1. product complex of the gas-phase ligand exchange Mo((CH3)3CN)2(N(CH3)2)2 + AlH(CH3)2 → MoH((CH3)3CN)2(N(CH3)2) + Al(N(CH3)2)(CH3)2, singlet spin state: ωB97X-D3(BJ) d(Mo–N) for the bond broken by the reaction 2.24 Å, Mo-N MBO (bond broken on reaction) 0.52, d(Al–H) for the bond broken by the reaction 4.06 Å, Al-H MBO (bond broken on reaction) 0.00, molybdenum–hydrogen distance for the bond that the reaction forms 1.71 Å, Mayer bond order of the Mo–H bond formed in the reaction 0.84
2. gas-phase protolysis Mo(N(CH3)2)4 + (CH3)3CNH2 → Mo((CH3)3CNH)(N(CH3)2)3 + HN(CH3)2: ωB97X-D3(BJ) interatomic distance R(Mo-N) of the newly created bond in the first product 1.94 Å, Mayer bond order between the newly bonded Mo and N atoms in the first product 1.03, Hirshfeld partial charge on the Mo atom of the first product 0.64 e, interatomic distance R(H-N) of the newly created bond in the second product 1.01 Å, Mayer bond index for the H-N bond formed in the second product 0.98
3. transition state of the gas-phase reaction Mo(N(CH3)2)4 + cyclo[OSiH2OSiH2] → Mo(OSiH2OSiH2N(CH3)2)(N(CH3)2)3, singlet path, step 2 of 2; second reactant: a molecular model of a siloxane ring of two Si; surface modeled: silica: ωB97X-D3(BJ) d(Mo–N) for the bond broken by the reaction 2.22 Å, Mo-N MBO (bond broken on reaction) 0.43, d(Si–O) for the bond broken by the reaction 2.15 Å, Si-O MBO (bond broken on reaction) 0.36, molybdenum–oxygen distance for the bond that the reaction forms 2.19 Å, Mayer bond order of the Mo–O bond formed in the reaction 0.31